HfRu(110)/ZnF2(110) junction, lattice match 4 by r²SCAN+rVV10 → shortest distance across 2.19 Å, interface dipole -0.461 eV